Computed values

LiY2IrO6 (No. 14); r²SCAN; magnitude of the Ir spin magnetic moment with spin-orbit coupling: 0.71 Bohr magnetons
Cr2RhPt9 (P4/mmm); r²SCAN; magnitude of the Cr spin magnetic moment with spin-orbit coupling: 3.16 Bohr magnetons; magnitude of the Rh spin magnetic moment with spin-orbit coupling: 0.89 Bohr magnetons
Ca2AgOsO6 (R3); r²SCAN; magnitude of the Os spin magnetic moment with spin-orbit coupling: 0.43 Bohr magnetons; net spin moment μ_S from a spin-orbit calculation: 0.92 μB per formula unit
Rb3PaPu3Se8 (No. 166); r2SCAN+rVV10; magnitude of the Pa spin magnetic moment with spin-orbit coupling: 0.84 Bohr magnetons; magnitude of the Pu spin magnetic moment with spin-orbit coupling: 4.67 Bohr magnetons; net spin moment μ_S from a spin-orbit calculation: 15.50 μB per formula unit
CuSbF5 (No. 15); r2SCAN+U+rVV10; magnitude of the Cu spin magnetic moment with spin-orbit coupling: 0.79 Bohr magnetons
Fe8Sn (I4/mmm); r²SCAN; magnitude of the Fe spin magnetic moment with spin-orbit coupling: 2.81 Bohr magnetons; net spin moment μ_S from a spin-orbit calculation: 21.57 μB per formula unit
SrIrO3 (No. 63); r²SCAN; magnitude of the Ir spin magnetic moment with spin-orbit coupling: 0.31 Bohr magnetons
K3PuV2O8 (No. 12); r2SCAN+U; magnitude of the Pu spin magnetic moment with spin-orbit coupling: 4.20 Bohr magnetons; net spin moment μ_S from a spin-orbit calculation: 4.85 μB per formula unit
Pb2MnWO6 (Fm-3m); r2SCAN+U; magnitude of the Mn spin magnetic moment with spin-orbit coupling: 4.19 Bohr magnetons
CoSb2O6 (cobalt antimonate) (No. 162); r2SCAN+U; magnitude of the Co spin magnetic moment with spin-orbit coupling: 2.68 Bohr magnetons
Sr3CrSbO7 (No. 107); r2SCAN+U; magnitude of the Cr spin magnetic moment with spin-orbit coupling: 2.36 Bohr magnetons
Bi2FeTiO6 (P1); r2SCAN+U; magnitude of the Fe spin magnetic moment with spin-orbit coupling: 3.38 Bohr magnetons
FeNi12Pt3 (No. 123); r²SCAN; magnitude of the Fe spin magnetic moment with spin-orbit coupling: 3.17 Bohr magnetons; magnitude of the Ni spin magnetic moment with spin-orbit coupling: 0.90 Bohr magnetons; magnitude of the Pt spin magnetic moment with spin-orbit coupling: 0.35 Bohr magnetons; net spin moment μ_S from a spin-orbit calculation: 14.08 μB per formula unit
MgCr2Pt9 (P4/mmm); r²SCAN; magnitude of the Cr spin magnetic moment with spin-orbit coupling: 3.11 Bohr magnetons
WMnPd6 (No. 123); r²SCAN; magnitude of the W spin magnetic moment with spin-orbit coupling: 0.22 Bohr magnetons; magnitude of the Mn spin magnetic moment with spin-orbit coupling: 4.30 Bohr magnetons; net spin moment μ_S from a spin-orbit calculation: 5.10 μB per formula unit
Cs2RbPuBr6 (No. 14); r2SCAN+U; magnitude of the Pu spin magnetic moment with spin-orbit coupling: 4.64 Bohr magnetons; net spin moment μ_S from a spin-orbit calculation: 4.86 μB per formula unit